DFT results

| Crystal | System | Theory | Remark | a_iso(⁶⁷Zn) [MHz] | b(⁶⁷Zn) (hyperfine convention A∥ = a + 2b) [MHz] |
|---|---|---|---|---|---|
| wurtzite ZnO | pair made of Li incorporated on the Zn sublattice and Na incorporated on the Zn sublattice (Li_Zn–Na_Zn), charge -1, spin 1/2, about C1 symmetry, nucleus: Zn with 4 O at 1.94 to 2.01 Å, 2.01 Å from the atom with the most spin | PBEsol on HSE06 geometries | the isotropic part lacks core polarization | -13.3 | 2.52 |